Al3Ta (tantalum trialuminide) (I4/mmm, tetragonal), V_Al, Al(4d) site in the D0_22 phase by RPBE + dilute-defect thermodynamics (remark: not checked against measurements) => effective defect formation energy in the stoichiometric compound at low temperature 1.73 eV
ScAl (Pm-3m, cubic), Sc_Al by PBEsol + dilute-defect thermodynamics (remark: not checked against measurements; it's magnetic in only some functionals) => effective defect formation energy in the stoichiometric compound at low temperature 0.77 eV
Al3V (vanadium trialuminide) (I4/mmm, tetragonal), Al_V, Al3Ti-type structure by RPBE + dilute-defect thermodynamics (remark: not checked against measurements) => effective defect formation energy in the stoichiometric compound at low temperature 1.81 eV
Pt2Al3 (P-3m1, trigonal), Al_i by r²SCAN + dilute-defect thermodynamics (remark: not checked against measurements) => effective defect formation energy in the stoichiometric compound at low temperature 1.49 eV
Al3Lu (Pm-3m), Lu vacancy by RPBE + dilute-defect thermodynamics (remark: not checked against measurements) => effective defect formation energy in the stoichiometric compound at low temperature 1.10 eV
Ru2Al3 (I4/mmm), interstitial Ru by PBEsol + dilute-defect thermodynamics (remark: not checked against measurements) => effective defect formation energy in the stoichiometric compound at low temperature 6.06 eV
CaSi (calcium monosilicide) (Cmcm, orthorhombic), Si_i by r²SCAN + dilute-defect thermodynamics (remark: not checked against measurements) => effective defect formation energy in the stoichiometric compound at low temperature 2.60 eV
Al2Ti (Cmmm, orthorhombic), V_Al, Al 2b site, a < b by RPBE + dilute-defect thermodynamics (remark: not checked against measurements) => effective defect formation energy in the stoichiometric compound at low temperature 1.57 eV